| Crystal | Symmetry | Case | Theory | Remark | Result |
|---|---|---|---|---|---|
| Al1 Cu2 Ti3 | P4/mmm | $\mathrm{Ag_{Cu}}$ center, substitution level 1/8 | OFR2 | doubtful: it includes the strain energy of another functional's geometry | ΔE$_{sub}$ 0.5 eV |
| Pt2 Ta1 | - | (001)-oriented film, about 10 Å thick, with nickel in place of the outermost platinum | GGA-PBEsol | - | average nearest-neighbor distance 2.528 Å; vertical height h between the lowest and highest atoms 6.748 Å; distance from a substituent to the closest unsubstituted atom of the slab 2.477 Å |
| C4 Mo2 Nb1 Ti1 | P-1 | - | r²SCAN+D3(BJ)-ATM | - | average DOS within approximately ±0.4 eV of the Fermi level 0.287 states/eV per atom |
| Au1 Cs1 S1 Se2 | C2/c | - | MS0 | doubtful | average electron effective mass 1.07 mₑ |
| Al5Sb3Se3 | Pmm2 | - | HSE06 | - | calculated energy gap 1.5 eV |
| Ir1 O6 Po1 Rb1 | P312 | - | r²SCAN | - | volume 18 Å³/atom |
| Al1 Mn2 | I4/mmm | - | r²SCAN | - | cell parameter a 2.773 Å; cell length c 8.807 Å; density 6.711 g/cc; average nearest-neighbor distance 2.397 Å; shortest nearest-neighbor distance 2.341 Å |
| C2 Ga1 Zn1 Zr4 | P-6m2 | (11-20) surface plane, 4.9-Å-thick slab | r²SCAN+SOC | - | calculated energy gap 0.0 eV |